scrutinyite-type stannic oxide, under biaxial strain of -1.5% in the (100) plane by optB88-vdW -> electron effective mass 0.17 m₀; vs expt.: unstrained SnO2 (P42/mnm): electron mass 0.3 m_e (density-of-states)
CeMn3B2 (P6/mmm) by SOGGA -> net magnetization 0.65 μB/atom
ZnHg2SSe2 (P3m1), P = 6 GPa by r2SCAN -> calculated energy gap 0.00 eV
Y2Bi4O9 (C2/m) by MACE-MPA-0 (machine-learned potential) -> V/N 16.3 Å³ per atom